| compound | symmetry | system | functional | remark | result |
|---|---|---|---|---|---|
| Ca3AsPO8 | R3m | - | PBEsol+D3(BJ) | doubtful | hole conductivity effective mass (directional harmonic mean) 2.012 mₑ |
| Be₂CdZnTe₂Se₂ | Cm | - | revPBE+D3 | doubtful | hole conductivity effective mass (directional harmonic mean) 0.459 mₑ |
| Al₄PAs₃ | Amm2 | - | PW91 | - | hole conductivity effective mass (directional harmonic mean) 0.253 mₑ |
| La4ZrSi2O12 | R-3 | - | GGA-PBEsol | - | hole conductivity effective mass (directional harmonic mean) 1.484 mₑ |
| Hf₂ZrTiO₈ | I4̄ | - | WC | - | hole conductivity effective mass (directional harmonic mean) 1.565 mₑ |
| Li₂Sr₂CTe | Pmn2₁ | - | GGA-PBEsol | - | hole conductivity effective mass (directional harmonic mean) 0.450 mₑ |
| Al₅As₃Sb₂ | R3m | - | GGA-PBE | - | hole conductivity effective mass (directional harmonic mean) 0.207 mₑ |
| CdSn₂Cl₆ | P3̄1m | - | DFT-LDA | - | hole conductivity effective mass (directional harmonic mean) 0.603 mₑ; isotropic shear modulus μ (Hill approximation) 9.16 GPa; E_Hill 25.89 GPa; second-order elastic constant C11 63.62 GPa; second-order elastic constant C12 44.92 GPa; second-order elastic constant C13 47.31 GPa |
| W₂MoTeS₃Se₂ | - | nanosheet | GGA-PBEsol | - | hole conductivity effective mass (directional harmonic mean) 0.545 mₑ; ΔE_mix vs. isostructural 2D W₂MoS₄Se₂ and 2D W₂MoTe₄Se₂ 3.469 meV per atom |
| Cs₂MgCdBr₆ | P3̄m1 | - | LDA+SOC | doubtful | hole conductivity effective mass (directional harmonic mean) 1.157 mₑ |
| InGaAl₆As₈ | P1 | - | r²SCAN | - | hole conductivity effective mass (directional harmonic mean) 0.232 mₑ |
| InGaSe₂ | P6₃mc | nanosheet, 1L nanosheet | PBE+D3(BJ) | - | hole conductivity effective mass (directional harmonic mean) 3.410 mₑ |
| Sn2PbO4 | P42/mbc | - | GGA-PBEsol | doubtful: the gap is so narrow that the bands may be inverted | hole conductivity effective mass (directional harmonic mean) 0.902 mₑ |
| SnSi₃O₈ | C2 | - | SCAN | doubtful | hole conductivity effective mass (directional harmonic mean) 3.999 mₑ |
| CdI2-type MgI₂ | - | nanosheet, 1L nanosheet | LDA (VWN) | - | hole conductivity effective mass (directional harmonic mean) 0.578 mₑ |
| InGaAl4N6 | Cm | - | DFT-LDA | doubtful | hole conductivity effective mass (directional harmonic mean) 0.870 mₑ |
| MoSeTe | P6₃mc | - | GGA-PBE | - | hole conductivity effective mass (directional harmonic mean) 1.072 mₑ |
| Al₃GaSbAs₃ | R3m | - | revPBE | - | hole conductivity effective mass (directional harmonic mean) 0.146 mₑ; formation energy referenced to the P4̄3m phases of Al₃GaSb₄ and Al₃GaAs₄ 25.59 meV per atom |
| AlInGa4N6 | Cm | - | GGA-PBE | - | hole conductivity effective mass (directional harmonic mean) 0.432 mₑ; formation energy referenced to the Cmc21 phases of InGa₂N₃ and AlGa₂N₃ 15.81 meV per atom |
| WMo₂S₆ | Cm | nanosheet, 1L nanosheet | PBE+D3(BJ) | - | hole conductivity effective mass (directional harmonic mean) 0.537 mₑ |
| Hf₂TiSnO₈ | Cm | - | RPBE | doubtful | hole conductivity effective mass (directional harmonic mean) 6.438 mₑ |
| Ga₄AlP₄As | Imm2 | - | GGA-PBEsol | - | hole conductivity effective mass (directional harmonic mean) 0.211 mₑ; isotropic shear modulus μ (Hill approximation) 49.62 GPa; E_Hill 123.9 GPa; isotropic Poisson ratio (VRH) 0.248; empirical Vickers hardness estimate 7.493 GPa |
| CaPbTi2O6 | Pmm2 | - | LDA+U | doubtful | hole conductivity effective mass (directional harmonic mean) 1.374 mₑ |
| SnSSe | P2/m | nanosheet, 3 ML | PBE+D3(BJ) | - | hole conductivity effective mass (directional harmonic mean) 0.496 mₑ |